Relaxed structures from a DFT study of interstitial H at the intrinsic stacking fault on (111) in C (Fd-3m)

They can include metastable forms, forms that only their symmetry keeps from distorting, and reference structures, such as a clean host or a free molecule. Many lattices were held, and may come from another functional. Learned potentials proposed many of the starting structures, and made any amorphous part.

A periodic cell with the fault and a point defect at one site (264 C and 1 H atoms, charge +1), relaxed in r2SCAN:
265
Lattice="7.5537 -4.3611 0 0 8.7223 0 0 0 22.6721" pbc="T T T"
H 0.177 0.385 0.744
C 6.292 -2.188 1.526
C 2.511 0.003 1.519
C 5.034 -0.002 1.516
C 7.553 -0.004 1.517
C 1.26 2.173 1.526
C 3.777 2.179 1.516
C 6.298 2.177 1.519
C 2.518 4.359 1.516
C 5.038 4.365 1.516
C 1.254 6.538 1.523
C 3.774 6.541 1.516
C 7.551 4.348 1.787
C 3.774 -0.728 2.033
C 6.294 -0.729 2.035
C 7.553 1.449 2.036
C 2.519 1.453 2.037
C 5.035 1.452 2.034
C 1.258 3.632 2.034
C 3.778 3.632 2.032
C 2.517 5.813 2.035
C 5.033 5.814 2.037
C 7.551 -2.883 2.108
C 6.279 3.623 2.063
C 1.273 7.981 2.08
C 3.777 -0.728 3.58
C 6.293 -0.727 3.582
C 0 1.469 3.63
C 2.52 1.453 3.584
C 5.035 1.452 3.58
C 1.26 3.634 3.582
C 3.777 3.633 3.579
C 6.286 3.628 3.612
C -0.001 5.811 3.582
C 2.518 5.813 3.581
C 5.033 5.814 3.583
C 1.27 7.987 3.619
C 5.035 -1.454 4.095
C 1.265 0.729 4.115
C 3.777 0.725 4.095
C 6.293 0.726 4.095
C 0 2.918 4.113
C 2.518 2.907 4.095
C 5.029 2.903 4.104
C 1.259 5.087 4.095
C 3.776 5.086 4.095
C 6.289 5.09 4.113
C 0 7.261 4.11
C 2.526 7.263 4.107
C 5.035 -1.454 5.639
C 1.262 0.727 5.649
C 3.777 0.726 5.638
C 6.294 0.726 5.639
C 0 2.912 5.648
C 2.518 2.907 5.638
C 5.033 2.905 5.643
C 1.259 5.087 5.639
C 3.776 5.087 5.639
C 6.291 5.088 5.648
C -0.001 7.265 5.647
C 2.522 7.265 5.645
C 6.294 -2.179 6.156
C 2.521 -0.002 6.156
C 5.036 -0.001 6.152
C 1.26 2.182 6.157
C 3.776 2.179 6.153
C 6.293 2.178 6.155
C 0 4.363 6.156
C 2.518 4.36 6.152
C 5.033 4.359 6.156
C 1.26 6.539 6.155
C 3.778 6.54 6.155
C 0 8.721 6.156
C 6.294 -2.181 7.695
C 2.519 -0.001 7.695
C 5.036 -0.001 7.693
C 1.26 2.181 7.695
C 3.776 2.179 7.694
C 6.294 2.179 7.694
C 0 4.362 7.695
C 2.518 4.36 7.693
C 5.035 4.36 7.695
C 1.26 6.54 7.694
C 3.778 6.54 7.694
C 0 8.721 7.695
C 3.778 -0.728 8.207
C 6.295 -0.727 8.207
C 0 1.453 8.207
C 2.518 1.453 8.207
C 5.035 1.452 8.206
C 1.259 3.634 8.207
C 3.776 3.633 8.206
C 6.294 3.633 8.207
C 0 5.814 8.207
C 2.519 5.813 8.206
C 5.036 5.814 8.207
C 1.26 7.994 8.207
C 3.777 -0.728 9.744
C 6.295 -0.728 9.744
C 0 1.453 9.744
C 2.518 1.453 9.745
C 5.036 1.452 9.744
C 1.259 3.634 9.744
C 3.777 3.633 9.744
C 6.295 3.633 9.744
C 0 5.814 9.745
C 2.518 5.814 9.744
C 5.036 5.814 9.745
C 1.259 7.994 9.744
C 5.036 -1.455 10.261
C 1.259 0.726 10.261
C 3.777 0.726 10.261
C 6.295 0.726 10.261
C 0 2.907 10.261
C 2.518 2.906 10.261
C 5.036 2.906 10.261
C 1.259 5.087 10.261
C 3.777 5.087 10.261
C 6.295 5.087 10.261
C 0 7.267 10.261
C 2.518 7.267 10.261
C 5.036 -1.455 11.822
C 1.259 0.725 11.822
C 3.777 0.726 11.822
C 6.295 0.726 11.821
C 0 2.906 11.822
C 2.518 2.906 11.822
C 5.036 2.906 11.821
C 1.259 5.087 11.821
C 3.777 5.087 11.821
C 6.295 5.087 11.822
C 0 7.267 11.822
C 2.518 7.267 11.821
C 3.777 -0.728 12.342
C 6.295 -0.728 12.342
C 0 1.452 12.342
C 2.518 1.452 12.342
C 5.036 1.452 12.342
C 1.259 3.633 12.342
C 3.777 3.633 12.342
C 6.295 3.633 12.342
C 0 5.813 12.342
C 2.518 5.813 12.342
C 5.036 5.814 12.342
C 1.259 7.994 12.342
C 3.777 -0.728 13.902
C 6.295 -0.728 13.902
C 0 1.453 13.902
C 2.518 1.453 13.902
C 5.036 1.453 13.902
C 1.259 3.633 13.902
C 3.777 3.633 13.902
C 6.295 3.633 13.902
C 0 5.813 13.902
C 2.518 5.814 13.902
C 5.036 5.814 13.902
C 1.259 7.994 13.902
C 5.036 -1.455 14.419
C 1.259 0.726 14.419
C 3.777 0.726 14.419
C 6.295 0.725 14.419
C 0 2.906 14.418
C 2.518 2.907 14.419
C 5.036 2.906 14.418
C 1.259 5.086 14.419
C 3.777 5.087 14.419
C 6.295 5.087 14.419
C 0 7.267 14.419
C 2.518 7.267 14.418
C 5.035 -1.454 15.956
C 1.259 0.726 15.956
C 3.778 0.726 15.956
C 6.295 0.725 15.956
C 0 2.907 15.956
C 2.519 2.907 15.956
C 5.036 2.906 15.955
C 1.259 5.086 15.956
C 3.776 5.087 15.956
C 6.294 5.087 15.956
C 0 7.267 15.956
C 2.518 7.268 15.955
C 6.294 -2.181 16.468
C 2.519 -0.001 16.468
C 5.036 -0.001 16.47
C 1.26 2.181 16.467
C 3.778 2.18 16.468
C 6.295 2.178 16.468
C 0 4.359 16.469
C 2.518 4.36 16.47
C 5.035 4.36 16.468
C 1.259 6.54 16.468
C 3.776 6.541 16.468
C 0 8.721 16.467
C 6.293 -2.18 18.005
C 2.52 -0.001 18.005
C 5.036 -0.001 18.01
C 1.261 2.182 18.005
C 3.779 2.181 18.006
C 6.294 2.177 18.006
C 0 4.359 18.008
C 2.518 4.36 18.01
C 5.034 4.361 18.006
C 1.259 6.538 18.006
C 3.775 6.542 18.007
C 0 8.721 18.005
C 3.777 -0.728 18.522
C 6.294 -0.728 18.523
C 0 1.456 18.512
C 2.523 1.456 18.513
C 5.036 1.452 18.522
C 1.259 3.634 18.523
C 3.776 3.633 18.522
C 6.292 3.631 18.514
C 0 5.811 18.518
C 2.518 5.813 18.522
C 5.032 5.816 18.515
C 1.261 7.992 18.513
C 0 1.459 20.045
C 2.528 1.459 20.048
C 6.289 3.63 20.05
C 1.265 7.991 20.048
C 3.778 -0.728 20.065
C 6.294 -0.727 20.065
C 5.036 1.452 20.065
C 1.259 3.634 20.065
C 3.776 3.634 20.065
C 0 5.807 20.057
C 2.517 5.813 20.065
C 5.027 5.819 20.052
C 1.273 0.734 20.532
C 6.282 5.093 20.54
C 0 7.258 20.549
C 5.036 -1.454 20.58
C 3.778 0.726 20.578
C 6.294 0.725 20.58
C 0 2.908 20.576
C 2.518 2.907 20.578
C 5.034 2.905 20.578
C 1.259 5.087 20.581
C 3.776 5.087 20.579
C 2.52 7.266 20.577
C 5.037 -1.457 22.127
C 1.282 0.735 22.056
C 3.776 0.725 22.125
C 6.295 0.725 22.126
C 0 2.907 22.123
C 2.518 2.905 22.126
C 5.033 2.904 22.124
C 1.258 5.087 22.127
C 3.777 5.086 22.125
C 6.275 5.093 22.076
C 0 7.249 22.099
C 2.519 7.265 22.123
C 7.547 4.352 22.372
C 6.302 -2.186 22.64
C 2.514 -0.007 22.634
C 5.036 -0.002 22.643
C 1.253 2.177 22.635
C 3.775 2.177 22.643
C 6.29 2.182 22.641
C -0.001 4.36 22.643
C 2.517 4.359 22.643
C 5.037 4.355 22.636
C 1.262 6.545 22.643
C 3.778 6.539 22.643

A periodic cell with the fault and a point defect at one site (264 C and 1 H atoms, charge +1), relaxed in r2SCAN:
265
Lattice="7.5537 -4.3611 0 0 8.7223 0 0 0 22.6721" pbc="T T T"
C 2.518 -0.028 1.431
C 3.777 -2.18 1.506
C 6.297 -2.181 1.509
C 5.038 -0.001 1.504
C 1.245 2.191 1.472
C 3.792 2.191 1.47
C 6.293 2.181 1.509
C 0 4.361 1.507
C 2.518 4.364 1.505
C 5.036 4.361 1.507
C 7.552 4.36 1.504
C 1.259 6.542 1.506
C 2.518 1.468 1.755
C 5.037 -2.907 2.025
C 1.257 -0.721 2.014
C 3.78 -0.721 2.014
C 6.297 -0.727 2.025
C 0.005 1.448 2.024
C 5.031 1.448 2.024
C 1.263 3.636 2.021
C 3.773 3.636 2.02
C 6.294 3.634 2.025
C 0 5.815 2.025
C 2.518 5.817 2.024
H 2.54 1.027 2.795
C 5.036 -2.907 3.57
C 1.266 -0.724 3.576
C 3.771 -0.724 3.577
C 6.294 -0.725 3.57
C 0.003 1.459 3.579
C 5.033 1.459 3.579
C 1.255 3.631 3.571
C 3.781 3.631 3.571
C 6.297 3.636 3.57
C 0.001 5.816 3.57
C 2.518 5.814 3.57
C 2.517 1.462 3.841
C 6.295 -3.634 4.089
C 2.518 -1.455 4.091
C 5.036 -1.452 4.087
C 7.552 -1.452 4.09
C 1.238 0.72 4.148
C 6.295 0.727 4.089
C 2.518 2.926 4.113
C 5.038 2.909 4.09
C 1.26 5.088 4.087
C 3.777 5.088 4.087
C 0.001 7.27 4.087
C 3.799 0.72 4.151
C 6.294 -3.634 5.636
C 5.036 -1.455 5.635
C 7.552 -1.453 5.637
C 6.297 0.727 5.636
C 5.038 2.909 5.637
C 1.259 5.088 5.634
C 3.778 5.088 5.633
C 0 7.268 5.635
C 2.518 7.266 5.638
C 1.246 0.719 5.678
C 3.792 0.719 5.679
C 2.518 2.917 5.664
C 3.778 -2.182 6.149
C 6.294 -2.181 6.149
C 6.296 2.18 6.149
C 0.001 4.362 6.149
C 5.036 4.362 6.149
C 1.259 6.541 6.149
C 2.519 -0.007 6.169
C 5.046 -0.006 6.165
C 1.254 2.183 6.165
C 3.783 2.183 6.166
C 2.518 4.368 6.157
C 7.545 4.355 6.164
C 3.778 -2.182 7.692
C 6.295 -2.181 7.693
C 2.518 -0.004 7.703
C 5.041 -0.003 7.7
C 1.257 2.182 7.701
C 3.779 2.182 7.701
C 6.296 2.18 7.693
C 0.001 4.361 7.693
C 2.518 4.364 7.697
C 5.036 4.361 7.692
C 7.55 4.358 7.7
C 1.259 6.541 7.692
C 5.036 -2.908 8.206
C 7.552 -2.908 8.21
C 3.779 -0.73 8.21
C 6.297 -0.729 8.209
C 2.518 1.453 8.21
C 5.038 1.453 8.21
C 1.259 3.636 8.209
C 3.778 3.636 8.209
C 6.293 3.632 8.209
C 0 5.814 8.206
C 2.518 5.816 8.207
C 1.258 7.993 8.21
C 5.036 -2.908 9.745
C 3.778 -0.729 9.747
C 6.296 -0.728 9.747
C -0.001 1.453 9.747
C 2.518 1.453 9.747
C 5.037 1.453 9.747
C 1.259 3.635 9.747
C 3.777 3.635 9.747
C 6.294 3.633 9.747
C 0 5.814 9.745
C 2.518 5.815 9.746
C 1.258 7.994 9.747
C 2.518 -1.455 10.263
C 5.037 -1.455 10.263
C 1.259 0.726 10.263
C 3.778 0.726 10.263
C 6.296 0.726 10.263
C 0 2.907 10.264
C 2.518 2.907 10.263
C 5.036 2.907 10.264
C 1.259 5.088 10.263
C 3.777 5.088 10.263
C 6.294 5.087 10.263
C 0 7.267 10.263
C 2.518 -1.455 11.824
C 5.036 -1.455 11.824
C 1.259 0.726 11.824
C 3.777 0.726 11.824
C 6.295 0.726 11.823
C 0.001 2.906 11.824
C 2.518 2.907 11.824
C 5.036 2.907 11.824
C 1.259 5.087 11.824
C 3.777 5.087 11.823
C 6.295 5.087 11.824
C 0 7.267 11.824
C 5.036 -2.908 12.344
C 3.777 -0.728 12.344
C 6.295 -0.728 12.344
C 0 1.453 12.344
C 2.518 1.453 12.344
C 5.036 1.453 12.344
C 1.259 3.633 12.344
C 3.777 3.633 12.344
C 6.295 3.633 12.344
C 0 5.814 12.344
C 2.518 5.814 12.344
C 1.259 7.994 12.344
C 5.036 -2.908 13.904
C 3.777 -0.728 13.904
C 6.295 -0.728 13.904
C 0 1.453 13.904
C 2.518 1.453 13.904
C 5.036 1.453 13.904
C 1.259 3.633 13.904
C 3.777 3.633 13.904
C 6.295 3.633 13.904
C 0 5.814 13.904
C 2.518 5.814 13.904
C 1.259 7.994 13.904
C 6.295 -3.635 14.421
C 2.518 -1.455 14.421
C 5.036 -1.455 14.421
C 1.259 0.726 14.421
C 3.777 0.726 14.421
C 6.295 0.726 14.421
C 0 2.906 14.421
C 2.518 2.906 14.421
C 5.036 2.907 14.421
C 1.259 5.087 14.421
C 3.777 5.087 14.421
C 0 7.268 14.421
C 6.295 -3.635 15.958
C 5.036 -1.455 15.958
C 1.259 0.726 15.958
C 3.777 0.726 15.958
C 6.295 0.726 15.958
C 0 2.906 15.958
C 2.518 2.906 15.958
C 5.036 2.906 15.958
C 1.259 5.087 15.958
C 3.777 5.087 15.958
C 0 7.267 15.958
C 2.518 7.267 15.958
C 6.295 -2.182 16.47
C 2.518 -0.001 16.47
C 5.036 -0.001 16.47
C 1.259 2.179 16.47
C 3.777 2.179 16.47
C 6.295 2.18 16.47
C 0 4.36 16.47
C 2.518 4.36 16.47
C 5.036 4.36 16.47
C 1.259 6.54 16.47
C 3.777 6.54 16.47
C 0 8.721 16.47
C 6.294 -2.181 18.008
C 2.518 -0.002 18.009
C 5.036 -0.001 18.008
C 1.259 2.179 18.008
C 3.778 2.18 18.008
C 6.296 2.18 18.009
C 0 4.36 18.009
C 2.518 4.359 18.008
C 5.037 4.36 18.009
C 1.259 6.539 18.008
C 3.777 6.539 18.008
C 0 8.721 18.008
C 7.553 -2.908 18.52
C 3.778 -0.729 18.52
C 6.294 -0.728 18.521
C 2.518 1.452 18.52
C 5.037 1.453 18.52
C 1.259 3.633 18.52
C 3.778 3.634 18.52
C 6.296 3.633 18.521
C 0 5.813 18.522
C 2.518 5.812 18.52
C 5.036 5.814 18.522
C 1.259 7.993 18.52
C 7.552 -2.908 20.058
C 3.778 -0.73 20.058
C 6.294 -0.727 20.06
C 2.518 1.453 20.057
C 5.039 1.453 20.058
C 1.258 3.635 20.059
C 3.779 3.635 20.059
C 6.297 3.634 20.06
C 0 5.814 20.062
C 2.518 5.811 20.058
C 5.036 5.814 20.062
C 1.258 7.992 20.058
C 6.295 -3.635 20.575
C 5.037 -1.455 20.575
C 7.551 -1.453 20.569
C 1.256 0.725 20.565
C 3.781 0.725 20.565
C 6.295 0.726 20.575
C 2.518 2.909 20.567
C 5.039 2.908 20.569
C 1.259 5.087 20.575
C 3.778 5.087 20.575
C 0 7.267 20.575
C 2.518 7.261 20.565
C 6.295 -3.634 22.118
C 5.037 -1.456 22.118
C 7.547 -1.451 22.108
C 1.253 0.723 22.099
C 3.783 0.723 22.099
C 6.296 0.727 22.118
C 2.518 2.913 22.103
C 5.043 2.911 22.108
C 1.258 5.087 22.118
C 3.778 5.087 22.118
C 0 7.267 22.118
C 2.518 7.255 22.1
C 6.295 -2.182 22.634
C 2.518 -0.018 22.583
C 5.038 -0.001 22.63
C 1.25 2.186 22.599
C 3.787 2.186 22.598
C 6.295 2.179 22.634
C 0 4.361 22.633
C 2.518 4.363 22.631
C 5.036 4.361 22.633
C 7.552 4.36 22.63
C 1.258 6.54 22.631
C 3.778 6.54 22.631

A periodic cell with the fault and a point defect at one site (264 C and 1 H atoms, charge +1), relaxed in r2SCAN:
265
Lattice="7.5537 -4.3611 0 0 8.7223 0 0 0 22.6721" pbc="T T T"
C 3.777 -2.18 1.511
C 6.295 -2.18 1.511
C 0.001 0.001 1.511
C 2.519 0.001 1.511
C 5.036 0.001 1.511
C 1.26 2.181 1.511
C 3.778 2.181 1.511
C 6.296 2.181 1.511
C 0 4.362 1.511
C 2.519 4.362 1.511
C 5.037 4.362 1.511
C 1.26 6.542 1.511
C 5.036 -2.907 2.023
C 1.26 -0.726 2.023
C 3.777 -0.726 2.023
C 6.295 -0.726 2.023
C 0 1.455 2.023
C 2.519 1.454 2.023
C 5.037 1.454 2.023
C 1.259 3.635 2.023
C 3.778 3.635 2.023
C 6.296 3.635 2.023
C 0.001 5.815 2.023
C 2.519 5.815 2.023
C 5.036 -2.907 3.563
C 1.259 -0.727 3.563
C 3.777 -0.727 3.562
C 6.295 -0.726 3.563
C 0 1.454 3.563
C 2.519 1.454 3.563
C 5.037 1.454 3.563
C 1.259 3.635 3.562
C 3.778 3.635 3.563
C 6.296 3.635 3.562
C 0 5.815 3.563
C 2.519 5.814 3.563
C 6.294 -3.634 4.075
C 2.519 -1.455 4.074
C 5.035 -1.453 4.075
C 1.259 0.727 4.074
C 3.778 0.727 4.074
C 6.295 0.727 4.076
C 0 2.909 4.074
C 2.519 2.909 4.074
C 5.038 2.909 4.074
C 1.259 5.088 4.075
C 3.777 5.088 4.076
C 0 7.268 4.075
C 6.293 -3.633 5.614
C 5.034 -1.453 5.615
C 7.552 -1.452 5.613
C 1.259 0.727 5.613
C 3.78 0.727 5.613
C 6.295 0.727 5.617
C 2.52 2.91 5.613
C 5.039 2.909 5.613
C 1.259 5.086 5.615
C 3.777 5.088 5.617
C 0 7.267 5.614
C 2.519 7.266 5.613
C 3.777 -2.181 6.131
C 6.291 -2.178 6.124
C 2.521 -0.002 6.121
C 5.037 0 6.13
C 1.259 2.184 6.12
C 3.782 2.184 6.121
C 6.295 2.18 6.13
C 0 4.362 6.131
C 2.519 4.362 6.13
C 5.036 4.362 6.13
C 7.552 4.36 6.122
C 1.259 6.538 6.125
C 6.287 -2.176 7.662
C 2.524 -0.004 7.656
C 5.037 0 7.673
C 1.259 2.187 7.655
C 3.788 2.186 7.656
C 6.296 2.18 7.674
C -0.001 4.361 7.674
C 2.519 4.361 7.673
C 5.036 4.362 7.674
C 7.548 4.358 7.658
C 1.259 6.534 7.664
C 3.777 6.541 7.674
C 2.533 1.462 8.14
C 5.035 -2.908 8.188
C 7.542 -2.902 8.152
C 3.779 -0.728 8.186
C 6.295 -0.727 8.188
C 5.037 1.453 8.187
C 1.259 3.636 8.186
C 3.778 3.635 8.187
C 6.293 3.633 8.187
C 0 5.814 8.189
C 2.518 5.814 8.189
C 1.259 7.984 8.155
C 5.036 -2.908 9.733
C 7.536 -2.901 9.694
C 3.778 -0.729 9.731
C 6.295 -0.729 9.733
C 2.541 1.465 9.664
C 5.035 1.453 9.732
C 1.259 3.635 9.731
C 3.777 3.633 9.732
C 6.293 3.632 9.732
C 0 5.814 9.733
C 2.517 5.815 9.733
C 1.258 7.977 9.702
C 1.247 0.719 9.978
C 3.773 0.723 10.247
C 2.514 2.905 10.246
C 2.521 -1.451 10.252
C 5.037 -1.455 10.255
C 6.294 0.725 10.254
C 0.005 2.905 10.251
C 5.034 2.906 10.255
C 7.549 2.908 10.252
C 1.259 5.088 10.255
C 3.776 5.087 10.254
C 6.295 5.083 10.252
H 1.554 0.999 11.037
C 2.52 -1.45 11.825
C 5.037 -1.455 11.822
C 3.773 0.723 11.829
C 6.294 0.725 11.821
C 0.005 2.905 11.826
C 2.515 2.905 11.83
C 5.034 2.906 11.822
C 7.55 2.908 11.824
C 1.259 5.089 11.822
C 3.776 5.088 11.821
C 6.295 5.083 11.825
C 1.247 0.719 12.09
C 3.778 -0.728 12.349
C 6.295 -0.728 12.347
C 5.035 1.453 12.347
C 1.259 3.635 12.35
C 3.777 3.634 12.347
C 6.293 3.632 12.348
C -0.001 5.814 12.347
C 2.517 5.815 12.347
C 5.035 5.814 12.347
C 7.536 -2.901 12.386
C 2.541 1.465 12.416
C 1.258 7.977 12.377
C 5.034 -2.907 13.914
C 3.777 -0.727 13.918
C 6.294 -0.726 13.915
C 5.038 1.454 13.916
C 1.259 3.634 13.918
C 3.779 3.636 13.916
C 6.295 3.635 13.917
C 0 5.813 13.914
C 2.519 5.813 13.914
C 1.259 7.983 13.948
C 7.542 -2.901 13.951
C 2.534 1.463 13.963
C 5.036 -1.453 14.433
C 7.551 -1.448 14.443
C 3.786 0.726 14.448
C 6.296 0.727 14.433
C 2.522 2.916 14.448
C 5.037 2.908 14.434
C 7.551 2.903 14.441
C 1.259 5.088 14.433
C 3.777 5.089 14.433
C 6.289 5.087 14.443
C 2.522 7.264 14.441
C 1.26 0.728 14.463
C 2.52 -1.455 15.98
C 5.036 -1.453 15.975
C 1.259 0.727 15.99
C 3.782 0.726 15.983
C 6.296 0.727 15.975
C 0 2.911 15.98
C 2.519 2.912 15.983
C 5.036 2.908 15.975
C 7.552 2.906 15.98
C 1.259 5.089 15.975
C 3.777 5.089 15.975
C 6.292 5.087 15.981
C 3.779 -2.181 16.49
C 6.294 -2.18 16.49
C 2.521 -0.001 16.494
C 5.039 0 16.491
C 1.259 2.184 16.494
C 3.779 2.182 16.492
C 6.294 2.18 16.49
C 0 4.363 16.49
C 2.519 4.364 16.491
C 5.035 4.361 16.49
C 7.552 4.36 16.494
C 1.259 6.541 16.49
C 3.778 -2.18 18.03
C 6.295 -2.18 18.03
C -0.001 0 18.032
C 2.52 0 18.032
C 5.038 0 18.03
C 1.259 2.183 18.032
C 3.778 2.182 18.03
C 6.295 2.181 18.03
C 0.001 4.363 18.03
C 2.519 4.363 18.03
C 5.036 4.361 18.03
C 1.26 6.542 18.03
C 5.036 -2.907 18.542
C 1.26 -0.727 18.543
C 3.778 -0.727 18.543
C 6.296 -0.726 18.542
C 0 1.454 18.542
C 2.519 1.455 18.543
C 5.037 1.454 18.542
C 1.26 3.636 18.543
C 3.777 3.635 18.542
C 6.294 3.634 18.543
C 0 5.816 18.542
C 2.519 5.816 18.542
C 5.037 -2.906 20.081
C 1.26 -0.726 20.081
C 3.778 -0.726 20.081
C 6.296 -0.726 20.081
C 0 1.455 20.081
C 2.519 1.455 20.081
C 5.037 1.455 20.081
C 1.26 3.636 20.081
C 3.777 3.635 20.081
C 6.295 3.635 20.081
C 0.001 5.816 20.081
C 2.519 5.816 20.081
C 6.295 -3.633 20.593
C 2.519 -1.453 20.593
C 5.037 -1.453 20.593
C 1.26 0.728 20.593
C 3.778 0.728 20.593
C 6.296 0.728 20.593
C 0.001 2.909 20.593
C 2.519 2.909 20.593
C 5.036 2.908 20.593
C 1.26 5.089 20.593
C 3.778 5.089 20.593
C 0.001 7.27 20.593
C 6.295 -3.633 22.132
C 2.518 -1.453 22.132
C 5.036 -1.453 22.132
C 1.26 0.728 22.132
C 3.777 0.728 22.132
C 6.295 0.728 22.132
C 0.001 2.908 22.132
C 2.518 2.908 22.132
C 5.036 2.908 22.132
C 1.259 5.089 22.132
C 3.777 5.089 22.132
C 0.001 7.269 22.132
C 3.777 -2.18 22.644
C 6.295 -2.18 22.644
C 0.001 0.001 22.644
C 2.518 0.001 22.644
C 5.036 0.001 22.644
C 1.259 2.181 22.644
C 3.777 2.181 22.644
C 6.295 2.181 22.644
C 0 4.362 22.644
C 2.518 4.362 22.644
C 5.036 4.362 22.644
C 1.26 6.542 22.644
